DFT results

crystal; symmetry; case; theory; remark; substitutional energy [eV]
YWN₂; Pnma, #62; oxygen dopant on a nitrogen site (ON) (next to 3 W and 3 Y), 1 in every 16 substituted; BEEF-vdW; -; -1.82
Ba₂AlSbO₆; Fm3̄m, #225; zinc dopant on an aluminum site (ZnAl), 1 in every 4 substituted; PET-MAD-S 1.6 (machine-learned potential); -; 4.82
MgPt₂In; P4/mmm, #123; iron dopant on a platinum site (FePt), 1 in every 16 substituted; r²SCAN; -; 1.90
Y2Ru2BSi2; C2/m; Ga substituting for B, 1 in 4; PBEsol; -; 1.63
In₅P₂As₃; F222, #22; sulfur dopant on an arsenic site (SAs) (site 2 of 2), 1 in every 9 substituted; PBEsol; -; -0.02
monoclinic GaAlBN3; P21; Zn-on-B substitution, 1 of 6 replaced; r2SCAN+D3(BJ); doubtful: it includes the strain energy of another functional's geometry; 4.34
HfZr₂Ti₃N₆; P2/m, #10; carbon dopant on a nitrogen site (CN) (next to 4 Ti and 2 Zr), 1 in every 12 substituted; SG4; doubtful: it includes the strain energy of another functional's geometry; 1.57
SnPSe₃; P2₁/c, #14; bismuth dopant on a selenium site (BiSe) (site 2 of 3), 1 in every 24 substituted; optB88-vdW; doubtful: it includes the strain energy of another functional's geometry; 0.83
Ti₅MnIr₆; Immm, #71; platinum dopant on an iridium site (PtIr) (13-fold site), 1 in every 12 substituted; r2SCAN+rVV10; -; 0.00
calcium metavanadate; C2/m, #12; cadmium dopant on a vanadium site (Cd_V), 1 in every 6 substituted; r²SCAN; -; 11.21
BaHf2O5; C2/m; H substituting for O (site 5 of 8), 1 in 30; r2SCAN+D3(BJ)-ATM; doubtful: it includes the strain energy of another functional's geometry; 5.79
TaNb₂VN₄; P6̄m2, #187; tungsten dopant on a vanadium site (W_V), 1 in every 4 substituted; PET-OMat-S (machine-learned potential); -; 1.18